Relaxed structures from a DFT study of these cases:
- H2 adsorbed on a full inhibitor layer of trimethylamine (bound by NMe3 → C3H8N* + ½ H2; 3.3 per nm²) on bare Mo(110)
- the reaction C3H8N* + H2 → NMe3 + H* at a full inhibitor layer of trimethylamine (bound by NMe3 → C3H8N* + ½ H2; 3.3 per nm²) on bare Mo(110)

They can include metastable forms and reference structures, such as a clean host or a free molecule. Learned potentials proposed many of the starting structures, and made any amorphous part.

A slab (C15H42Mo88N5), relaxed in r2SCAN+rVV10 with the first 44 atoms held:
150
Lattice="12.9631 0 0 -6.1003 11.8623 0 0 0 27.5" pbc="T T F"
Mo 6.482 0 6
Mo 9.15 0.539 6
Mo 11.819 1.078 6
Mo 1.525 1.618 6
Mo 4.194 2.157 6
Mo 6.863 2.696 6
Mo 9.532 3.235 6
Mo -0.762 3.774 6
Mo 1.906 4.314 6
Mo 4.575 4.853 6
Mo 7.244 5.392 6
Mo -3.05 5.931 6
Mo -0.381 6.47 6
Mo 2.288 7.01 6
Mo 4.957 7.549 6
Mo 7.625 8.088 6
Mo -2.669 8.627 6
Mo 0 9.166 6
Mo 2.669 9.706 6
Mo 5.338 10.245 6
Mo -4.957 10.784 6
Mo -2.288 11.323 6
Mo 0 0 8.223
Mo 2.669 0.539 8.223
Mo 5.338 1.078 8.223
Mo 8.007 1.618 8.223
Mo 10.676 2.157 8.223
Mo 0.381 2.696 8.223
Mo 3.05 3.235 8.223
Mo 5.719 3.774 8.223
Mo 8.388 4.314 8.223
Mo -1.906 4.853 8.223
Mo 0.763 5.392 8.223
Mo 3.431 5.931 8.223
Mo 6.1 6.47 8.223
Mo 8.769 7.01 8.223
Mo -1.525 7.549 8.223
Mo 1.144 8.088 8.223
Mo 3.813 8.627 8.223
Mo 6.482 9.166 8.223
Mo -3.813 9.706 8.223
Mo -1.144 10.245 8.223
Mo 1.525 10.784 8.223
Mo 4.194 11.323 8.223
Mo 9.139 0.544 10.436
Mo 4.209 2.169 10.447
Mo 9.542 3.232 10.441
Mo -0.372 6.47 10.439
Mo 2.283 7.006 10.446
Mo 4.957 7.564 10.445
Mo 6.477 0 10.453
Mo 11.821 1.08 10.481
Mo 1.525 1.622 10.467
Mo 6.864 2.712 10.459
Mo -0.758 3.778 10.47
Mo 1.904 4.303 10.458
Mo 4.585 4.852 10.462
Mo 7.244 5.396 10.465
Mo -3.047 5.932 10.477
Mo 7.636 8.082 10.47
Mo -2.662 8.638 10.464
Mo 0 9.174 10.469
Mo 2.683 9.712 10.455
Mo 5.344 10.249 10.464
Mo -4.965 10.787 10.459
Mo -2.29 11.327 10.468
Mo 2.657 0.504 12.578
Mo 5.375 1.071 12.589
Mo 8.044 1.665 12.557
Mo 10.649 2.16 12.56
Mo 3.029 3.247 12.597
Mo 8.379 4.346 12.602
Mo -1.934 4.839 12.574
Mo 0.802 5.374 12.608
Mo 3.452 5.974 12.563
Mo 6.121 6.485 12.611
Mo -1.485 7.556 12.595
Mo 1.132 8.052 12.592
Mo 3.778 8.597 12.567
Mo 6.426 9.166 12.613
Mo -3.748 9.703 12.596
Mo 1.548 10.823 12.604
Mo -6.078 11.83 12.627
Mo 5.695 3.764 12.732
Mo 8.816 7.062 12.73
Mo -1.077 10.288 12.735
Mo 4.148 11.298 12.692
Mo 0.354 2.686 12.758
C 1.463 3.841 14.371
C 6.771 4.928 14.37
C -3.065 8.134 14.366
C -0.007 11.393 14.378
C 6.118 10.762 14.482
H 6.238 9.654 14.643
H 5.834 0.574 14.69
H 2.518 3.615 14.677
H 7.817 4.747 14.715
H 1.281 4.89 14.724
H 6.529 5.969 14.702
H -1.992 7.981 14.657
H -3.304 9.174 14.702
H 1.062 11.268 14.702
N 4.699 11.049 14.887
N 5.857 3.967 15.023
H 11.225 1.216 15.117
N 0.547 2.907 15.063
N 9.05 7.163 15.087
H 4.183 9.015 15.12
N -0.874 10.434 15.092
H 4.333 5.391 15.234
H -2.358 5.78 15.171
H 6.811 11.186 15.231
H 2.007 1.43 15.273
H 7.366 2.534 15.261
H -0.88 4.405 15.26
H 0.662 9.02 15.262
H -2.392 11.844 15.337
H 7.554 8.571 15.447
C 10.718 0.421 15.669
C 4.111 9.958 15.674
H 9.671 0.698 15.805
C 6.559 2.983 15.846
C 4.828 4.621 15.831
C -3.121 6.188 15.835
C 1.251 1.924 15.887
C -0.44 3.62 15.874
C -0.106 9.477 15.89
H 3.058 10.168 15.864
C -1.862 11.103 15.938
H 2.38 7.11 15.991
C 8.1 7.806 15.992
H 5.856 2.205 16.15
H 4.093 3.878 16.144
H 0.543 1.179 16.249
H -1.225 2.939 16.2
H 9.204 5.376 16.186
H -0.765 8.692 16.265
H -2.581 10.375 16.319
H 7.392 7.068 16.372
H 4.651 9.847 16.627
H 11.199 0.287 16.652
H 1.731 2.415 16.747
H 6.979 3.462 16.744
H 5.277 5.085 16.723
H -2.635 6.665 16.7
H 2.405 7.086 16.739
H 0.368 9.984 16.745
H 0.043 4.071 16.754
H 8.627 8.263 16.843
H -1.371 11.597 16.791

A slab (C15H42Mo88N5), relaxed in r2SCAN+rVV10 with the first 44 atoms held:
150
Lattice="12.9631 0 0 -6.1003 11.8623 0 0 0 27.5" pbc="T T F"
Mo 6.482 0 6
Mo 9.15 0.539 6
Mo 11.819 1.078 6
Mo 1.525 1.618 6
Mo 4.194 2.157 6
Mo 6.863 2.696 6
Mo 9.532 3.235 6
Mo -0.762 3.774 6
Mo 1.906 4.314 6
Mo 4.575 4.853 6
Mo 7.244 5.392 6
Mo -3.05 5.931 6
Mo -0.381 6.47 6
Mo 2.288 7.01 6
Mo 4.957 7.549 6
Mo 7.625 8.088 6
Mo -2.669 8.627 6
Mo 0 9.166 6
Mo 2.669 9.706 6
Mo 5.338 10.245 6
Mo -4.957 10.784 6
Mo -2.288 11.323 6
Mo 0 0 8.223
Mo 2.669 0.539 8.223
Mo 5.338 1.078 8.223
Mo 8.007 1.618 8.223
Mo 10.676 2.157 8.223
Mo 0.381 2.696 8.223
Mo 3.05 3.235 8.223
Mo 5.719 3.774 8.223
Mo 8.388 4.314 8.223
Mo -1.906 4.853 8.223
Mo 0.763 5.392 8.223
Mo 3.431 5.931 8.223
Mo 6.1 6.47 8.223
Mo 8.769 7.01 8.223
Mo -1.525 7.549 8.223
Mo 1.144 8.088 8.223
Mo 3.813 8.627 8.223
Mo 6.482 9.166 8.223
Mo -3.813 9.706 8.223
Mo -1.144 10.245 8.223
Mo 1.525 10.784 8.223
Mo 4.194 11.323 8.223
Mo 9.138 0.544 10.436
Mo 4.21 2.168 10.447
Mo 9.543 3.231 10.441
Mo -0.371 6.471 10.439
Mo 2.283 7.006 10.446
Mo 4.958 7.565 10.445
Mo 6.477 -0.001 10.453
Mo 11.821 1.08 10.48
Mo 1.526 1.623 10.466
Mo 6.864 2.713 10.459
Mo -0.758 3.779 10.47
Mo 1.905 4.303 10.458
Mo 4.585 4.853 10.462
Mo 7.244 5.396 10.464
Mo -3.046 5.931 10.477
Mo 7.637 8.081 10.469
Mo -2.662 8.638 10.464
Mo 0 9.175 10.47
Mo 2.683 9.711 10.455
Mo 5.345 10.248 10.465
Mo -4.965 10.785 10.458
Mo -2.291 11.327 10.467
Mo 2.659 0.503 12.578
Mo 5.377 1.069 12.587
Mo 8.043 1.665 12.557
Mo 10.649 2.161 12.56
Mo 3.03 3.248 12.596
Mo 8.378 4.346 12.601
Mo -1.934 4.839 12.574
Mo 0.802 5.375 12.608
Mo 3.452 5.975 12.564
Mo 6.12 6.484 12.611
Mo -1.484 7.554 12.595
Mo 1.133 8.053 12.593
Mo 3.778 8.598 12.568
Mo 6.426 9.166 12.613
Mo -3.746 9.702 12.595
Mo 1.549 10.823 12.607
Mo -6.075 11.829 12.624
Mo 5.696 3.765 12.731
Mo 8.815 7.062 12.73
Mo -1.076 10.287 12.736
Mo 4.146 11.298 12.691
Mo 0.354 2.687 12.758
C 1.464 3.842 14.369
C 6.771 4.926 14.371
C -3.064 8.131 14.365
C -0.012 11.39 14.381
C 6.116 10.765 14.479
H 6.235 9.658 14.645
H 5.826 0.57 14.693
H 2.518 3.612 14.676
H 7.818 4.746 14.713
H 1.286 4.892 14.721
H 6.528 5.966 14.705
H -1.991 7.975 14.658
H -3.3 9.171 14.701
H 1.058 11.268 14.707
N 4.7 11.06 14.887
N 5.861 3.961 15.022
H 11.241 1.226 15.102
N 0.544 2.912 15.062
N 9.047 7.162 15.085
H 4.172 9.032 15.136
N -0.877 10.428 15.094
H 4.331 5.379 15.243
H -2.37 5.769 15.166
H 6.812 11.195 15.221
H 1.996 1.427 15.277
H 7.374 2.53 15.253
H -0.875 4.418 15.256
H 0.663 9.015 15.268
H -2.409 11.825 15.339
H 7.568 8.587 15.454
C 10.728 0.439 15.662
C 4.11 9.979 15.685
H 9.684 0.724 15.797
C 6.568 2.977 15.841
C 4.831 4.608 15.835
C -3.127 6.184 15.832
C 1.24 1.926 15.887
C -0.441 3.63 15.871
C -0.108 9.473 15.893
H 3.06 10.198 15.881
C -1.869 11.09 15.94
C 8.103 7.809 15.994
H 5.869 2.198 16.149
H 4.1 3.86 16.146
H 0.526 1.186 16.246
H -1.231 2.953 16.193
H 9.193 5.377 16.188
H -0.768 8.689 16.268
H -2.578 10.355 16.324
H 7.384 7.077 16.366
H 11.211 0.309 16.644
H 4.656 9.871 16.636
H 6.992 3.457 16.738
H 5.281 5.067 16.729
H -2.635 6.66 16.695
H 0.362 9.982 16.749
H 1.719 2.413 16.75
H 0.042 4.077 16.753
H 8.634 8.251 16.85
H -1.382 11.589 16.791
H -5.098 10.802 17.508
H -4.911 10.931 18.216

A slab (C12H33Mo88N4), relaxed in r2SCAN+rVV10 with the first 44 atoms held:
137
Lattice="12.9631 0 0 -6.1003 11.8623 0 0 0 27.5" pbc="T T F"
Mo 6.482 0 6
Mo 9.15 0.539 6
Mo 11.819 1.078 6
Mo 1.525 1.618 6
Mo 4.194 2.157 6
Mo 6.863 2.696 6
Mo 9.532 3.235 6
Mo -0.762 3.774 6
Mo 1.906 4.314 6
Mo 4.575 4.853 6
Mo 7.244 5.392 6
Mo -3.05 5.931 6
Mo -0.381 6.47 6
Mo 2.288 7.01 6
Mo 4.957 7.549 6
Mo 7.625 8.088 6
Mo -2.669 8.627 6
Mo 0 9.166 6
Mo 2.669 9.706 6
Mo 5.338 10.245 6
Mo -4.957 10.784 6
Mo -2.288 11.323 6
Mo 0 0 8.223
Mo 2.669 0.539 8.223
Mo 5.338 1.078 8.223
Mo 8.007 1.618 8.223
Mo 10.676 2.157 8.223
Mo 0.381 2.696 8.223
Mo 3.05 3.235 8.223
Mo 5.719 3.774 8.223
Mo 8.388 4.314 8.223
Mo -1.906 4.853 8.223
Mo 0.763 5.392 8.223
Mo 3.431 5.931 8.223
Mo 6.1 6.47 8.223
Mo 8.769 7.01 8.223
Mo -1.525 7.549 8.223
Mo 1.144 8.088 8.223
Mo 3.813 8.627 8.223
Mo 6.482 9.166 8.223
Mo -3.813 9.706 8.223
Mo -1.144 10.245 8.223
Mo 1.525 10.784 8.223
Mo 4.194 11.323 8.223
Mo 9.141 0.547 10.445
Mo 1.522 1.61 10.45
Mo 9.544 3.233 10.438
Mo -0.373 6.457 10.446
Mo 6.477 0.001 10.45
Mo 11.81 1.068 10.475
Mo 4.197 2.175 10.455
Mo 6.867 2.712 10.453
Mo -0.768 3.771 10.456
Mo 1.906 4.301 10.461
Mo 4.581 4.857 10.464
Mo 7.244 5.397 10.465
Mo 9.907 5.938 10.472
Mo 2.284 7 10.457
Mo 4.955 7.561 10.452
Mo 7.634 8.084 10.472
Mo -2.666 8.634 10.462
Mo 0.005 9.174 10.471
Mo 2.686 9.714 10.453
Mo 5.347 10.251 10.473
Mo -4.961 10.782 10.464
Mo -2.28 11.323 10.459
Mo 2.654 0.524 12.581
Mo 5.381 1.076 12.59
Mo 8.053 1.665 12.559
Mo 10.677 2.163 12.583
Mo 0.365 2.687 12.601
Mo 3.018 3.219 12.574
Mo 8.369 4.334 12.611
Mo -1.939 4.815 12.579
Mo 0.743 5.372 12.613
Mo 3.401 5.924 12.574
Mo 6.119 6.495 12.606
Mo -1.513 7.551 12.625
Mo 1.152 8.083 12.597
Mo 3.778 8.597 12.569
Mo 6.421 9.177 12.624
Mo -3.752 9.704 12.592
Mo 1.553 10.818 12.611
Mo -6.068 11.851 12.64
Mo 5.703 3.764 12.718
Mo 8.82 7.042 12.739
Mo -1.087 10.293 12.726
Mo 4.147 11.3 12.711
H 0.052 6.941 13.71
C 6.707 4.926 14.385
C -3.107 8.122 14.398
C -0.023 11.403 14.375
C 6.139 10.801 14.494
H 5.821 0.583 14.69
H 6.442 5.963 14.709
H -2.036 8.017 14.693
H -3.395 9.144 14.74
H 6.266 9.704 14.689
H 1.042 11.272 14.709
H 7.738 4.745 14.76
N 4.73 11.121 14.903
N 5.77 3.954 14.982
H 11.311 1.293 15.15
N 9.049 7.097 15.086
N -0.901 10.445 15.075
H 4.259 5.404 15.151
H -2.28 5.775 15.171
H 4.171 9.1 15.16
H 6.849 11.268 15.202
H 7.273 2.526 15.294
H 0.643 9.038 15.273
H -2.44 11.851 15.313
H 7.441 8.38 15.46
C 10.778 0.502 15.686
C 4.665 4.568 15.725
C 4.126 10.049 15.706
H 9.738 0.8 15.82
C 6.436 2.971 15.837
C -3.081 6.14 15.82
H 3.874 3.829 15.867
C -0.139 9.491 15.885
H 3.08 10.284 15.903
C -1.901 11.113 15.911
C 8.067 7.676 16.004
H 5.72 2.193 16.106
H 9.278 5.289 16.138
H -0.8 8.704 16.252
H -2.612 10.379 16.292
H 7.437 6.885 16.413
H 11.255 0.352 16.666
H 5.017 4.933 16.701
H -2.64 6.619 16.706
H 4.671 9.939 16.657
H 0.315 10.002 16.747
H 6.806 3.452 16.755
H 8.573 8.19 16.834
H -1.415 11.61 16.765

A slab (C12H33Mo88N4), relaxed in r2SCAN+rVV10 with the first 44 atoms held:
137
Lattice="12.9631 0 0 -6.1003 11.8623 0 0 0 27.5" pbc="T T F"
Mo 6.482 0 6
Mo 9.15 0.539 6
Mo 11.819 1.078 6
Mo 1.525 1.618 6
Mo 4.194 2.157 6
Mo 6.863 2.696 6
Mo 9.532 3.235 6
Mo -0.762 3.774 6
Mo 1.906 4.314 6
Mo 4.575 4.853 6
Mo 7.244 5.392 6
Mo -3.05 5.931 6
Mo -0.381 6.47 6
Mo 2.288 7.01 6
Mo 4.956 7.549 6
Mo 7.625 8.088 6
Mo -2.669 8.627 6
Mo 0 9.166 6
Mo 2.669 9.706 6
Mo 5.338 10.245 6
Mo -4.956 10.784 6
Mo -2.288 11.323 6
Mo 0 0 8.223
Mo 2.669 0.539 8.223
Mo 5.338 1.078 8.223
Mo 8.007 1.618 8.223
Mo 10.676 2.157 8.223
Mo 0.381 2.696 8.223
Mo 3.05 3.235 8.223
Mo 5.719 3.774 8.223
Mo 8.388 4.314 8.223
Mo -1.906 4.853 8.223
Mo 0.763 5.392 8.223
Mo 3.431 5.931 8.223
Mo 6.1 6.47 8.223
Mo 8.769 7.01 8.223
Mo -1.525 7.549 8.223
Mo 1.144 8.088 8.223
Mo 3.813 8.627 8.223
Mo 6.482 9.166 8.223
Mo -3.813 9.706 8.223
Mo -1.144 10.245 8.223
Mo 1.525 10.784 8.223
Mo 4.194 11.323 8.223
Mo 9.142 0.547 10.445
Mo 1.521 1.611 10.447
Mo 9.541 3.236 10.44
Mo -0.37 6.455 10.447
Mo 6.476 0 10.453
Mo 11.81 1.07 10.475
Mo 4.198 2.175 10.454
Mo 6.867 2.712 10.455
Mo -0.77 3.772 10.453
Mo 1.904 4.303 10.467
Mo 4.589 4.857 10.463
Mo 7.244 5.399 10.466
Mo 9.908 5.938 10.467
Mo 2.286 7 10.457
Mo 4.958 7.561 10.452
Mo 7.634 8.087 10.469
Mo -2.661 8.635 10.46
Mo 0.005 9.18 10.464
Mo 2.685 9.716 10.454
Mo 5.346 10.252 10.47
Mo -4.96 10.784 10.462
Mo -2.279 11.326 10.461
Mo 2.654 0.516 12.585
Mo 5.385 1.069 12.589
Mo 8.056 1.669 12.559
Mo 10.68 2.172 12.58
Mo 0.37 2.685 12.603
Mo 3.019 3.204 12.572
Mo 8.367 4.343 12.607
Mo -1.92 4.835 12.581
Mo 0.746 5.367 12.609
Mo 3.399 5.943 12.602
Mo 6.111 6.501 12.61
Mo -1.504 7.556 12.585
Mo 1.152 8.066 12.612
Mo 3.796 8.619 12.558
Mo 6.431 9.18 12.628
Mo -3.755 9.708 12.595
Mo 1.558 10.815 12.609
Mo -6.067 11.85 12.639
Mo 5.699 3.771 12.716
Mo 8.819 7.047 12.728
Mo -1.081 10.282 12.723
Mo 4.156 11.311 12.714
H 1.803 6.498 13.75
C 6.701 4.931 14.386
C -3.058 8.1 14.373
C -0.015 11.392 14.37
C 6.136 10.804 14.496
H -1.979 7.958 14.647
H 5.837 0.575 14.681
H 6.442 5.968 14.715
H -3.311 9.123 14.734
H 6.273 9.71 14.701
H 1.05 11.256 14.706
H 7.733 4.746 14.755
N 4.726 11.12 14.907
N 5.766 3.958 14.982
H -2.264 5.744 15.149
N 9.085 7.091 15.07
H 4.176 9.096 15.15
N -0.9 10.443 15.074
H 11.304 1.291 15.166
H 4.253 5.404 15.153
H 6.846 11.286 15.194
H 3.682 0.009 15.308
H 7.27 2.531 15.289
H 0.617 9.008 15.276
H 7.522 8.423 15.456
C 10.773 0.496 15.699
C 4.662 4.57 15.728
C 4.124 10.041 15.702
H 9.732 0.791 15.834
C 6.433 2.973 15.834
C -3.061 6.115 15.799
H 3.874 3.83 15.875
C -0.151 9.485 15.89
H 3.076 10.271 15.897
C -1.894 11.124 15.907
C 8.121 7.691 15.993
H 5.718 2.192 16.1
H 9.284 5.273 16.113
H -0.824 8.716 16.27
H -2.619 10.401 16.283
H 7.463 6.918 16.392
H 11.25 0.34 16.677
H 5.017 4.938 16.702
H -2.611 6.583 16.687
H 4.666 9.926 16.653
H 0.322 9.997 16.742
H 6.803 3.45 16.753
H 8.641 8.178 16.831
H -1.406 11.611 16.764

A slab (C15H40Mo88N5), relaxed in r2SCAN+rVV10 with the first 44 atoms held:
148
Lattice="12.9631 0 0 -6.1003 11.8623 0 0 0 27.5" pbc="T T F"
Mo 6.482 0 6
Mo 9.15 0.539 6
Mo 11.819 1.078 6
Mo 1.525 1.618 6
Mo 4.194 2.157 6
Mo 6.863 2.696 6
Mo 9.532 3.235 6
Mo -0.762 3.774 6
Mo 1.906 4.314 6
Mo 4.575 4.853 6
Mo 7.244 5.392 6
Mo -3.05 5.931 6
Mo -0.381 6.47 6
Mo 2.288 7.01 6
Mo 4.957 7.549 6
Mo 7.625 8.088 6
Mo -2.669 8.627 6
Mo 0 9.166 6
Mo 2.669 9.706 6
Mo 5.338 10.245 6
Mo -4.957 10.784 6
Mo -2.288 11.323 6
Mo 0 0 8.223
Mo 2.669 0.539 8.223
Mo 5.338 1.078 8.223
Mo 8.007 1.618 8.223
Mo 10.676 2.157 8.223
Mo 0.381 2.696 8.223
Mo 3.05 3.235 8.223
Mo 5.719 3.774 8.223
Mo 8.388 4.314 8.223
Mo -1.906 4.853 8.223
Mo 0.763 5.392 8.223
Mo 3.431 5.931 8.223
Mo 6.1 6.47 8.223
Mo 8.769 7.01 8.223
Mo -1.525 7.549 8.223
Mo 1.144 8.088 8.223
Mo 3.813 8.627 8.223
Mo 6.482 9.166 8.223
Mo -3.813 9.706 8.223
Mo -1.144 10.245 8.223
Mo 1.525 10.784 8.223
Mo 4.194 11.323 8.223
Mo 9.137 0.544 10.436
Mo 4.21 2.169 10.447
Mo 9.543 3.231 10.441
Mo -0.371 6.47 10.439
Mo 2.283 7.006 10.446
Mo 4.958 7.565 10.445
Mo 6.477 -0.001 10.452
Mo 11.821 1.08 10.48
Mo 1.525 1.623 10.467
Mo 6.865 2.714 10.458
Mo -0.758 3.779 10.47
Mo 1.905 4.303 10.458
Mo 4.585 4.853 10.462
Mo 7.244 5.396 10.464
Mo -3.046 5.931 10.477
Mo 7.638 8.08 10.468
Mo -2.662 8.637 10.463
Mo 0 9.175 10.47
Mo 2.683 9.711 10.455
Mo 5.345 10.249 10.465
Mo -4.965 10.785 10.458
Mo -2.291 11.327 10.466
Mo 2.659 0.503 12.577
Mo 5.378 1.07 12.585
Mo 8.042 1.666 12.557
Mo 10.649 2.161 12.56
Mo 3.03 3.248 12.596
Mo 8.378 4.345 12.602
Mo -1.934 4.839 12.575
Mo 0.801 5.374 12.608
Mo 3.451 5.975 12.563
Mo 6.12 6.484 12.611
Mo -1.483 7.555 12.595
Mo 1.133 8.053 12.593
Mo 3.778 8.598 12.567
Mo 6.426 9.168 12.613
Mo -3.746 9.702 12.594
Mo 1.549 10.823 12.608
Mo -6.073 11.827 12.628
Mo 5.696 3.765 12.731
Mo 8.816 7.061 12.73
Mo -1.076 10.288 12.735
Mo 4.145 11.298 12.69
Mo 0.354 2.686 12.758
C 1.462 3.841 14.37
C 6.771 4.927 14.371
C -3.065 8.133 14.365
C -0.012 11.394 14.379
C 6.122 10.763 14.484
H 6.228 9.652 14.636
H 5.829 0.576 14.688
H 2.518 3.615 14.676
H 7.817 4.748 14.715
H 1.282 4.89 14.723
H 6.527 5.968 14.704
H -1.992 7.98 14.657
H -3.304 9.173 14.701
H 1.057 11.269 14.706
N 4.705 11.063 14.887
N 5.86 3.963 15.022
H 11.252 1.227 15.097
N 0.547 2.908 15.064
N 9.049 7.163 15.086
H 4.164 9.037 15.138
N -0.882 10.437 15.093
H 4.33 5.381 15.242
H -2.356 5.783 15.171
H 6.815 11.172 15.242
H 2.01 1.435 15.277
H 7.373 2.532 15.254
H -0.886 4.401 15.259
H 0.651 9.019 15.277
H -2.4 11.849 15.327
H 7.551 8.569 15.446
C 10.734 0.444 15.657
C 4.11 9.986 15.686
H 9.691 0.733 15.789
C 6.567 2.98 15.842
C 4.83 4.61 15.835
C -3.121 6.188 15.834
C 1.25 1.925 15.888
C -0.439 3.622 15.876
C -0.119 9.483 15.898
H 3.062 10.211 15.884
C -1.873 11.109 15.932
C 8.1 7.806 15.991
H 5.867 2.201 16.149
H 4.099 3.863 16.147
H 0.543 1.177 16.246
H -1.22 2.939 16.209
H 9.205 5.375 16.184
H -0.782 8.703 16.275
H -2.593 10.382 16.312
H 7.395 7.066 16.375
H 11.214 0.315 16.642
H 4.657 9.875 16.636
H 6.99 3.459 16.738
H 5.279 5.072 16.728
H -2.638 6.666 16.701
H 1.725 2.415 16.752
H 0.046 4.079 16.751
H 8.628 8.266 16.84
H 0.352 9.994 16.752
H -1.386 11.605 16.786

A slab (C12H33Mo88N4), relaxed in r2SCAN+rVV10 with the first 44 atoms held:
137
Lattice="12.9631 0 0 -6.1003 11.8623 0 0 0 27.5" pbc="T T F"
Mo 6.482 0 6
Mo 9.15 0.539 6
Mo 11.819 1.078 6
Mo 1.525 1.618 6
Mo 4.194 2.157 6
Mo 6.863 2.696 6
Mo 9.532 3.235 6
Mo -0.762 3.774 6
Mo 1.906 4.314 6
Mo 4.575 4.853 6
Mo 7.244 5.392 6
Mo -3.05 5.931 6
Mo -0.381 6.47 6
Mo 2.288 7.01 6
Mo 4.957 7.549 6
Mo 7.625 8.088 6
Mo -2.669 8.627 6
Mo 0 9.166 6
Mo 2.669 9.706 6
Mo 5.338 10.245 6
Mo -4.957 10.784 6
Mo -2.288 11.323 6
Mo 0 0 8.223
Mo 2.669 0.539 8.223
Mo 5.338 1.078 8.223
Mo 8.007 1.618 8.223
Mo 10.676 2.157 8.223
Mo 0.381 2.696 8.223
Mo 3.05 3.235 8.223
Mo 5.719 3.774 8.223
Mo 8.388 4.314 8.223
Mo -1.906 4.853 8.223
Mo 0.763 5.392 8.223
Mo 3.431 5.931 8.223
Mo 6.1 6.47 8.223
Mo 8.769 7.01 8.223
Mo -1.525 7.549 8.223
Mo 1.144 8.088 8.223
Mo 3.813 8.627 8.223
Mo 6.482 9.166 8.223
Mo -3.813 9.706 8.223
Mo -1.144 10.245 8.223
Mo 1.525 10.784 8.223
Mo 4.194 11.323 8.223
Mo 9.149 0.538 10.444
Mo 9.54 3.229 10.435
Mo -0.376 6.473 10.445
Mo 4.952 7.569 10.449
Mo 5.344 10.24 10.45
Mo -4.965 10.791 10.444
Mo 6.48 0 10.453
Mo 11.831 1.085 10.464
Mo 1.533 1.621 10.463
Mo 4.207 2.173 10.451
Mo 6.86 2.71 10.455
Mo -0.761 3.777 10.46
Mo 1.902 4.303 10.457
Mo 4.579 4.846 10.459
Mo 7.238 5.395 10.46
Mo -3.048 5.928 10.475
Mo 2.282 7.008 10.462
Mo 7.639 8.088 10.466
Mo -2.661 8.634 10.464
Mo -0.003 9.176 10.474
Mo 2.683 9.704 10.462
Mo -2.287 11.325 10.474
Mo 2.664 0.51 12.572
Mo 5.377 1.073 12.594
Mo 8.051 1.66 12.566
Mo 10.646 2.144 12.575
Mo 3.018 3.259 12.615
Mo 8.375 4.337 12.6
Mo -1.948 4.831 12.572
Mo 0.766 5.344 12.613
Mo 3.414 5.971 12.584
Mo 6.132 6.486 12.592
Mo -1.495 7.555 12.602
Mo 1.137 8.03 12.611
Mo 3.829 8.653 12.612
Mo 6.465 9.151 12.589
Mo -3.772 9.712 12.605
Mo 1.559 10.836 12.614
Mo 4.184 11.33 12.613
Mo 6.855 11.83 12.567
Mo 0.357 2.673 12.725
Mo 5.679 3.769 12.726
Mo 8.809 7.065 12.729
Mo -1.064 10.281 12.739
H 2.773 7.508 13.748
C 1.368 3.759 14.433
C 6.757 4.927 14.361
C -3.114 8.173 14.364
C 0.012 11.384 14.383
H 5.843 0.561 14.696
H 7.803 4.732 14.7
H 6.527 5.967 14.698
H -2.06 7.992 14.692
H -3.329 9.229 14.673
H 1.077 11.263 14.718
H 2.407 3.539 14.771
H 1.124 4.775 14.821
N 0.436 2.744 14.97
N 5.836 3.973 15.009
N 8.938 7.251 15.071
N -0.858 10.418 15.085
H 1.966 1.34 15.192
H -1.081 4.159 15.203
H 4.313 5.404 15.218
H 7.337 2.528 15.261
H -2.519 5.826 15.315
H 7.442 8.712 15.265
H 0.691 9.013 15.259
H -2.377 11.828 15.342
C 1.079 1.675 15.734
C -0.679 3.298 15.739
H 0.388 0.835 15.827
H 11.501 2.543 15.826
C 6.527 2.983 15.836
C 4.806 4.632 15.814
C 9.662 6.297 15.912
C 7.941 7.959 15.879
C -0.09 9.455 15.88
C -1.847 11.081 15.936
H 5.816 2.21 16.134
H 4.068 3.89 16.125
H 7.196 7.254 16.248
H -0.75 8.663 16.237
H 8.979 5.528 16.277
H -2.565 10.349 16.31
H 1.369 2.036 16.733
H 6.941 3.458 16.738
H -0.34 3.608 16.738
H 5.254 5.091 16.708
H 8.424 8.448 16.738
H 0.371 9.956 16.743
H -2.849 6.809 16.775
H -1.355 11.565 16.792
